{"compound": "cubic Co5GaS8", "space_group": "F-43m", "method": "DFT (r2SCAN)", "density ρ [g/cm³]": 4.77, "E_hull (compound itself excluded from the hull) [meV/atom]": 20, "atomization energy per atom [eV per atom]": 4.15}
{"compound": "rhombohedral Cd3In2S6", "space_group": "R3", "method": "r2SCAN+rVV10", "density ρ [g/cm³]": 4.46, "E_hull (compound itself excluded from the hull) [meV/atom]": 60, "atomization energy per atom [eV per atom]": 3.27}
{"compound": "orthorhombic CaAu3Ga2", "space_group": "Pnma", "system": "no spin", "method": "DFT (r2SCAN)", "density ρ [g/cm³]": 10.64, "atomization energy per atom [eV per atom]": 3.53, "DOS(EF) [per eV per atom]": 0.352}
{"compound": "triclinic BaSrYWO6", "space_group": "P-1", "method": "DFT (r2SCAN)", "density ρ [g/cm³]": 6.84, "E_hull (compound itself excluded from the hull) [meV/atom]": 58, "atomization energy per atom [eV per atom]": 6.40}